According to DFT-PBEsol, Ge₃Ga₂Si₃₁ (space group Fmm2) (mid pair) (remark: doubtful) has an E_int of the pair (< 0 for attraction) of 0.045 eV.